{"compound": "PtTiSr", "space_group": "#129", "method": "DFT-r2SCAN", "Ti 3d orbital occupancy per atom": 3.0, "Ti 3d-band center vs. EF (occupied states) [eV]": -1.99, "Pt 5d orbital occupancy per atom": 9.0, "Pt 5d-band center vs. EF (occupied states) [eV]": -3.96}
{"compound": "C14H14CdCl2N2O4", "space_group": "#2", "method": "r²SCAN+rVV10", "C 2p orbital occupancy per atom": 2.7, "mean energy of the filled carbon 2p states measured from the valence band edge [eV]": -4.95, "O 2p orbital occupancy per atom": 4.7, "mean energy of the filled oxygen 2p states measured from the valence band edge [eV]": -4.03, "Cl 3p orbital occupancy per atom": 5.7, "mean energy of the filled chlorine 3p states measured from the valence band edge [eV]": -2.25}
{"compound": "Ag2K2TeSe4", "space_group": "#12", "method": "r²SCAN+rVV10", "Te 5p orbital occupancy per atom": 3.1, "Se 4p orbital occupancy per atom": 4.8, "Se 4p-band center vs. EF (occupied states) [eV]": -2.62}
{"compound": "Au6CuSb", "space_group": "#123", "method": "DFT-r2SCAN", "Sb 5p orbital occupancy per atom": 3.5, "Sb 5p-band center vs. EF (occupied states) [eV]": -4.03}
{"compound": "MnP-type PdSi", "space_group": "Pnma", "method": "DFT-r2SCAN", "Pd 4d orbital occupancy per atom": 9.2, "Pd 4d-band center vs. EF (occupied states) [eV]": -4.65, "Si 3p orbital occupancy per atom": 2.7, "Si 3p-band center vs. EF (occupied states) [eV]": -4.48}
{"compound": "GaCu2Pd3", "space_group": "#65", "method": "DFT-r2SCAN", "Pd 4d orbital occupancy per atom": 9.4, "Pd 4d-band center vs. EF (occupied states) [eV]": -3.27, "Cu 3d orbital occupancy per atom": 9.8, "Cu 3d-band center vs. EF (occupied states) [eV]": -2.34, "Ga 4s orbital occupancy per atom": 1.1, "Ga 4s-band center vs. EF (occupied states) [eV]": -7.40}
{"compound": "Ni3Co", "space_group": "#139", "method": "DFT-r2SCAN", "Co 3d orbital occupancy per atom": 7.7, "Co 3d-band center vs. EF (occupied states) [eV]": -2.91, "Ni 3d orbital occupancy per atom": 8.8, "Ni 3d-band center vs. EF (occupied states) [eV]": -2.50}
{"compound": "Ir3CoK4S8", "space_group": "#166", "method": "DFT-r2SCAN", "S 3p orbital occupancy per atom": 4.7, "mean energy of the filled sulfur 3p states measured from the valence band edge [eV]": -3.64}
{"compound": "CsPaH2Br8", "space_group": "P-1", "method": "r²SCAN+rVV10", "Cs 5p orbital occupancy per atom": 6.0, "mean energy of the filled cesium 5p states measured from the valence band edge [eV]": -6.51, "Pa 6d orbital occupancy per atom": 2.6, "Pa 5f orbital occupancy per atom": 1.6, "mean energy of the filled protactinium 5f states measured from the valence band edge [eV]": -0.94, "H 1s orbital occupancy per atom": 0.5}
{"compound": "Sn6Mg5", "space_group": "#12", "method": "DFT-r2SCAN", "Sn 5s orbital occupancy per atom": 1.7, "Sn 5s-band center vs. EF (occupied states) [eV]": -6.95, "Sn 5p orbital occupancy per atom": 3.2, "Sn 5p-band center vs. EF (occupied states) [eV]": -2.60}
{"compound": "RhFeGe", "space_group": "#129", "method": "DFT-r2SCAN", "Ge 4p orbital occupancy per atom": 2.9, "Ge 4p-band center vs. EF (occupied states) [eV]": -4.54}
{"compound": "C9H18N4O2", "space_group": "#2", "method": "r²SCAN+rVV10", "N 2p orbital occupancy per atom": 3.8, "mean energy of the filled nitrogen 2p states measured from the valence band edge [eV]": -4.84}
{"compound": "Sn2Sr4N", "space_group": "#141", "method": "DFT-r2SCAN", "Sn 5s orbital occupancy per atom": 1.7, "Sn 5s-band center vs. EF (occupied states) [eV]": -7.14, "Sn 5p orbital occupancy per atom": 3.7, "Sn 5p-band center vs. EF (occupied states) [eV]": -1.84, "N 2p orbital occupancy per atom": 4.9, "N 2p-band center vs. EF (occupied states) [eV]": -1.99}
{"compound": "Al2MoO10Se2", "space_group": "#62", "method": "DFT-r2SCAN", "O 2p orbital occupancy per atom": 4.9, "mean energy of the filled oxygen 2p states measured from the valence band edge [eV]": -2.70}
{"compound": "Sr2Pt3InAl4", "space_group": "P-4m2", "method": "DFT-r2SCAN", "Al 3p orbital occupancy per atom": 2.3, "Al 3p-band center vs. EF (occupied states) [eV]": -3.12}
{"compound": "Cr3V3Si2", "space_group": "#155", "method": "DFT-r2SCAN", "V 3d orbital occupancy per atom": 4.0, "V 3d-band center vs. EF (occupied states) [eV]": -1.98, "Cr 3d orbital occupancy per atom": 5.3, "Cr 3d-band center vs. EF (occupied states) [eV]": -1.97, "Si 3p orbital occupancy per atom": 3.1, "Si 3p-band center vs. EF (occupied states) [eV]": -3.98}